Simulation summary

With HSE06, we obtain for an orthorhombic FeTlBr4(001) slab (space group Pnna) (10.1 Å thick layer) (remark: not the ground state) a maximum atom-resolved spin moment of 4.004 Bohr magnetons.

With PBEsol, we obtain for hexagonal CuCoSr2P2 (space group P-6m2) (remark: doubtful) a maximum atom-resolved spin moment of 0.140 Bohr magnetons.

With r2SCAN+rVV10, we obtain for a nanosheet of monoclinic Pt2VMoSe8 (space group P2) (1 ML) (remark: doubtful) a maximum atom-resolved spin moment of 1.506 Bohr magnetons.

With HSE06, we obtain for rhombohedral Os2Ba6N6O (space group R-3) a maximum atom-resolved spin moment of 0.493 Bohr magnetons.

Calculations on a tetragonal Sn2MoO6(001) slab (space group P42/mnm) (4.9 Å thick layer) with r2SCAN (remark: doubtful) yield a maximum atom-resolved spin moment of 0.149 Bohr magnetons.

With HSE06, we obtain for Zr replacing Ca (site 2 of 2) in two-layer pseudowollastonite (calcium metasilicate) (1 out of 6) (remark: doubtful: two programs disagree under PBEsol) a maximum atom-resolved spin moment of 1.077 Bohr magnetons.

Calculations on the (110) surface of RuNbO4 (space group I41md) (4.8 Å film) with HSE06 yield a maximum atom-resolved spin moment of 0.719 Bohr magnetons.

With PBEsol, we obtain for Si substituting for As in AsOF (space group Cc) (1 in 12) (remark: doubtful: differences from other cells or methods may come from unequal k-meshes, smearings or other settings) a maximum atom-resolved spin moment of 0.835 Bohr magnetons.

Calculations on a nanosheet of MnTeMoO6 with r2SCAN yield a maximum atom-resolved spin moment of 4.351 Bohr magnetons.

Calculations on monoclinic CoB2O4 (cobalt metaborate) (space group C2/c) with TM (remark: not the ground state) yield a maximum atom-resolved spin moment of 2.621 Bohr magnetons.

With HSE06, we obtain for an orthorhombic CrLaSe3(010) slab (space group Pnma) (5.9 Å thick layer) a maximum atom-resolved spin moment of 3.153 Bohr magnetons.

Calculations on a tetragonal AgAu4Mn(101) slab (space group P4/mmm) (9.4 Å thick layer) with PBEsol (remark: not the ground state) yield a maximum atom-resolved spin moment of 4.039 Bohr magnetons.